Simulation summary

Task: estimate the DFT-HSE06 result for BeZn3O4 [I-42m] (at 2.5 GPa) (remark: without LO-TO splitting).
Answer: top optical phonon 685 cm⁻¹